First-principles data

the aqueous species Ir(C6H5N3)(OH)(H2O)4²⁺ (octahedral, singlet, ligand bound by 1 ring N, protonated at ring N; ligand, in any protonation state: benzotriazole) was studied in B3LYP-D4/C-PCM with 12 explicit outer waters, where its mean bond length from Ir to the ligand's ring N equals 2.014 Å, its mean bond length from Ir to hydroxide equals 2.037 Å, its mean bond length from Ir to water equals 2.083 Å, its number of hydrogen bonds donated to the outer waters equals 9 and its number of hydrogen bonds accepted from the outer waters equals 3.